DFT results

Q: What does HSE06 on r2SCAN geometries give for a Ga atom (bonded to 4 O at 1.83 to 1.86 Å) in amorphous In-Ga oxide (In:Ga = 1:2) (defect-free, quenched sample 3) (remark: such values missed their lab check; a learned potential made the glass)?
A: The ⁷¹Ga quadrupolar coupling constant C_Q is 5.2 MHz.

Task: estimate the DFT-r2SCAN result for the In-In pair (In_Si–In_Si) in diamond cubic silicon (in its lowest form at each charge).
Answer: lowest principal value of the elastic dipole tensor for q = -1, EF = E_VBM (positive = expansive) 7.3 eV, middle eigenvalue of the elastic dipole tensor, charge state -1, EF at the valence band maximum (positive for lattice expansion) 16.6 eV and maximum eigenvalue of the elastic dipole tensor Pij for q = -1 and EF = E_VBM (positive = expansive) 16.6 eV